Computed values

1. Sc4C2Se (space group R-3m): r2SCAN, for its lowest face surface energy γ 0.94 J m⁻², workfunction ϕ 3.38 eV
2. CdGeO3 (space group C2/c): TASK calculated direct–fundamental bandgap difference (TASK) 0.13 eV
3. potassium gallium telluride K3GaTe3 (space group P2_1/c, No. 14): r2SCAN+rVV10 magnetization M 0.00 μB per atom
4. Zr6Mn7 intermetallic (space group C2/m, No. 12): r2SCAN meta-GGA (remark: the magnetic order is undecided) maximum on-site magnetic moment 3.38 μ_B, spontaneous magnetization 0.34 T, absolute spin polarisation at the Fermi level 10 %
5. SrPbO2 (space group P21/m): r2SCAN meta-GGA B_0 22 GPa
6. magnesium nickel oxide MgNi4O8 (space group R3m, No. 160): r2SCAN+U formation enthalpy -1.13 eV atom⁻¹
7. RhSiS3 (space group R-3): r2SCAN+rVV10 shear elastic modulus 27 GPa, E 69 GPa
8. Fe7Ga intermetallic (space group P4/mmm, No. 123): r2SCAN meta-GGA magnetization M 2.24 μB per atom
9. SrGeN2 (space group P2_1/c, No. 14): r2SCAN+rVV10 formation enthalpy -0.77 eV atom⁻¹
10. zinc manganese sulfide ZnMnS2 (space group P3m1, No. 156): r2SCAN+rVV10 maximum on-site magnetic moment 4.09 μ_B, spontaneous magnetization 0.00 T, energy advantage of parallel spin alignment over the best alternative arrangement -139 meV per magnetic atom
11. K2LuCO7P (space group P2_1/m, No. 11): HSE06 hybrid DFT calculated bandgap 6.23 eV
12. SnZnCu2Te2Se2 (space group C2, No. 5): r2SCAN+rVV10 crystallographic density D_x 5.91 g/cm^3, formation energy with respect to competing phases 43 meV per atom, energy of cohesion 3.31 eV atom⁻¹
13. barium vanadium sulfide Ba2VS4 (space group P2_1/m, No. 11): r2SCAN meta-GGA B_0 30 GPa
14. Ca2Pd5Bi3 intermetallic (space group Cmc2_1, No. 36): r2SCAN+rVV10 formation enthalpy -0.56 eV atom⁻¹
15. silver cadmium tin telluride Ag2CdSnTe4 (space group I-42m, No. 121), Zn in an interstitial position (Zn_{i}): the study of a defect (r2SCAN, against HSE06's band edges) E_form (mid-gap Fermi level, growth conditions favoring the defect) 1.42 eV, midgap interstitial formation energy E_form relative to the elemental phase 0.42 eV
16. Cd2SiTe4 (space group I-4): HSE06 hybrid DFT calculated minimum direct band gap 1.84 eV, calculated E_g^SOC 1.56 eV
17. sodium copper bromide NaCu5Br12 (space group P-1, No. 2), (-111) surface plane: r2SCAN+rVV10 E_surf 0.17 J m⁻²
18. VTi8La7Sb8O48 (space group P312, No. 149), (11-20) surface plane: r2SCAN meta-GGA (remark: perhaps lowered by a distortion) E_surf 1.72 J m⁻²
19. CaPbAl4O8 (space group Imm2), (100) surface: r2SCAN+rVV10 electron affinity (semilocal DFT) 2.60 eV, semilocal ionization energy 7.06 eV
20. CaNbPd6 intermetallic (space group P4/mmm, No. 123), (113) surface plane: r2SCAN meta-GGA E_surf 1.61 J m⁻²
21. orthorhombic perovskite GaPrO3: r2SCAN+rVV10 B_0 188 GPa
22. Fe8Zn intermetallic (space group I4/mmm, No. 139), (301) surface plane: r2SCAN meta-GGA E_surf 2.32 J m⁻²
23. strontium lanthanum oxide Sr3La4O9 (space group Cc, No. 9): DD-RSH-CAM with spin-orbit coupling calculated DD-RSH-CAM minimum direct gap minus fundamental gap 0.02 eV
24. BaHf7AsO16 (space group P1): r2SCAN0 calculated minimum direct band gap 4.62 eV, crystallographic density D_x 8.94 g/cm^3, formation energy with respect to competing phases 133 meV per atom